Computed values

Al (aluminium) (Fm-3m), Ni_Al by r2SCAN + defect scattering theory → Δρ_0/c in the dilute limit 2.11 μΩ cm per at.%
TiSi2 (titanium disilicide) (Fddd), Hf_Si, lattice parameters ordered a < b < c by PBEsol + defect scattering theory (remark: not checked against measurements) → Δρ_0,avg/c in the dilute limit 31.9 μΩ cm per at.%